First-principles data

Compound	Space group	Case	Theory	Result
BiSb	R3m, No. 160	-	DFT (PBE)	G_Hill 17.30 GPa; VRH-averaged elastic modulus E 43.95 GPa; energy relative to the P21/m phase -15.70 meV atom⁻¹
ordered Sc₀.₇₅Al₀.₂₅N	Cmmm, No. 65	+1.6% biaxial strain in the (001) plane	GW (G₀W₀@PBE)	computed E_gap 1.14 eV